First-principles data

Calculations on an O atom (bonded to 1 In, 2 Ga and 1 Zn; to 1 In, 1 Ga and 1 Zn without the defect; 2.48 Å from the defect) at an O vacancy holding one H (charge -1; as H on metal; the missing O was bonded to 1 In, 1 Ga and 1 Zn; nearest metals Ga at 1.5 Å, In at 1.8 Å, Zn at 2.3 Å, In at 3.4 Å and Ga at 3.6 Å) in amorphous indium gallium zinc oxide with an atomic ratio of In:Ga:Zn = 1:4:1 with LAK on r²SCAN geometries (remark: such values missed their lab check; a learned potential made the glass; metals trap two of the electrons, and in HSE06 such forms are almost never as stable as charge +1) yield a ¹⁷O NMR quadrupolar coupling parameter C_Q of -3.24 MHz.

With r²SCAN, we obtain for a calcium–hydrogen defect pair (Ca_Al–H_i) in aluminum nitride (charge 0, atom: N with 3 Al at 1.83 to 1.84 Å and 1 Ca at 2.19 Å, 2.2 Å from the defect) a N Bader charge q (ground state) of -2.30 e and a Δq_Bader(N) relative to the pristine bulk of 0.10 e.